Simulation summary

Q: What does optB88-vdW//rev-vdW-DF2 give for the reaction Mo((CH3)3CN)2(N(CH3)2)2* → Mo(CH3C(CH2)(CH3)N)((CH3)3CN)(N(CH3)2)2* + H* on Mo(110) precovered with 3.4 N(CH3)2 per nm² (1.75 nm² surface supercell) (remark: the same calculation in rev-vdW-DF2 missed its lab check on clean surfaces' barriers; the layer rearranges into a higher form than its reference, and a lower one may exist)?
A: The barrier height from the adsorbed reactant to the transition state is 1.12 eV and the Ea,app (from the gas-phase reactant) is 0.21 eV.

Task: estimate the RPBE//rev-vdW-DF2 result for the reaction RuO2* → RuO* + O* on Ru(0001).
Answer: barrier height from the adsorbed reactant to the transition state 0.21 eV and Ea,app (from the gas-phase reactant) -3.33 eV

Task: estimate the rev-vdW-DF2 result for the reaction Rh(C2H4)2(Cp)* → Rh(cyclo[CCHCHCHCH])(C2H4)2* + H* on Rh(211) (remark: this method missed its lab check; the barrier may be far too high, as the path may not begin at the reactant's lowest pose; only an estimate, as no saddle converged).
Answer: barrier height from the adsorbed reactant to the transition state 0.45 eV and Ea,app (from the gas-phase reactant) -2.53 eV